DFT results

Calculations on the neutral selenium self-interstitial in Cs2MnSe2 [Ibam] (30 atoms per supercell) with DFT (LDA) (remark: not the ground state) yield a net spin magnetisation per cell of 30 μB and a largest single-site spin moment (m_max) of 4.644 μB.
With DFT-r2SCAN, we obtain for the neutral potassium self-interstitial in K2CdSnS4 [C2] (32 atoms per supercell) a net spin magnetisation per cell of 1 μB and a largest single-site spin moment (m_max) of 0.204 μB.